* bare (110)-oriented tungsten surface, surface W atom (bonded to H and 10 W; level with the adsorbate-free surface's top heavy atom; one of 2 alike) beside the adsorbed product of the step NMe2* → MeN=CH2* + H* (earlier: NMe2 is adsorbed alone), surface coverage 0.88 nm⁻²: RPBE ΔSCF on r2SCAN+rVV10 geometries (remark: its lab check passed, but had no case like this; the product may have lower forms) core-level W 4f7/2 binding energy (from the Fermi level, calibrated to one measured line) 31.20 eV, core-level W 4f7/2 binding-energy shift (relative to the substrate's own line) -0.19 eV
* clean m-HfO₂(-111), W atom (bonded to 6 C) of intact adsorbed W(CO)6, surface coverage 0.76 nm⁻²: HSE06 ΔSCF on r2SCAN+rVV10 geometries (remark: its lab check passed, but had no case like this; its calibration, in a metal, may not carry over; less sure for a transition metal in a compound) core-level W 4f7/2 binding energy (from the vacuum level of the adsorbate-free surface, calibrated to one measured line) 36.39 eV